Ba3Si4Te in I4/mcm
functional: DFT-r2SCAN
ρ_calc: 4.08 g/cm³
formation energy ΔE_cp relative to the most competing phases: 52 meV/atom
cohesive energy: 4.20 eV per atom